Computed values

CuCdVO₄ [#63] / r²SCAN+U / formation energy -1.74 eV/atom
Nb₄CrSi₃ (100) [#140] / r²SCAN / work function 4.40 eV
KRh2P2 [I4/mmm] / r²SCAN / calculated band gap 0.00 eV
CdBeSe2 [Pna21] / r²SCAN / magnetic moment 0.00 μB/atom